{"compound": "orthorhombic magnesium silicon nitride", "system": "beryllium dopant on a magnesium site (Be(Mg)), sublattice concentration 1/8", "method": "PET-OMat-S+D3(BJ) (machine-learned potential)", "substitution energy [eV]": 0.62}
{"compound": "cubic AlLiPdZr", "space_group": "F-43m, No. 216", "system": "sodium dopant on a lithium site (Na(Li)), sublattice concentration 1/8", "method": "DFT-r2SCAN", "substitution energy [eV]": 1.52}
{"compound": "trigonal GeInO3", "space_group": "P-31m, No. 162", "system": "tin dopant on a germanium site (Sn(Ge)), sublattice concentration 1/6", "method": "MACE-MPA-0 (machine-learned potential)", "substitution energy [eV]": 0.50}
{"compound": "tetragonal AgAlGeO4", "space_group": "I-4, No. 82", "system": "lead dopant on an aluminum site (Pb(Al)), sublattice concentration 1/5", "method": "DFT-r2SCAN", "substitution energy [eV]": 6.73}